Computed values

RuCo2Ni in R3m was studied in PBEsol, where its a equals 2.536 Å, its lattice constant c equals 24.34 Å, its volumetric mass density equals 10.20 g/cc, its mean nearest-neighbour (NN) spacing equals 2.464 Å and its shortest interatomic distance d_min equals 2.428 Å.

orthorhombic V3Mo2Ru in Cmmm was studied in r2SCAN, where its a equals 4.289 Å, its unit-cell parameter b equals 12.87 Å, its lattice constant c equals 6.071 Å, its volumetric mass density equals 8.837 g/cc, its mean nearest-neighbour (NN) spacing equals 2.615 Å and its shortest interatomic distance d_min equals 2.609 Å.